{"compound": "Li2ZrI6", "space_group": "R-3", "method": "HSE06+D3", "theoretical band gap [eV]": 2.45}
{"compound": "CsSmO2", "space_group": "P63/mmc", "method": "HSE06", "remark": "4f levels left out", "theoretical band gap [eV]": 4.23}
{"compound": "BiCd24Be7Se32", "space_group": "P-43m", "method": "PBEsol", "theoretical band gap [eV]": 0.00}
{"compound": "Sc8Co2Ru", "space_group": "C2/m", "method": "r2SCAN+rVV10", "theoretical band gap [eV]": 0.00}